Simulation summary

Within HSE06, a F substitutional on O adjacent to a Ti substitutional on Hf in monoclinic hafnium(IV) oxide (charge -1, spin 1, on the O site with 3 Hf at a mean 2.08 Å, about C1 symmetry, nucleus: O with 3 Hf at 2.10 to 2.19 Å and 1 Ti at 2.23 Å, 2.23 Å from the atom with the most spin) is found to have a principal ¹⁷O hyperfine value (smallest in size) of -0.12 MHz, a principal ¹⁷O hyperfine value (middle in size) of 2.17 MHz, a principal ¹⁷O hyperfine value (largest in size) of 3.38 MHz and a core-polarization part of the isotropic ¹⁷O hyperfine coupling of 0.57 MHz.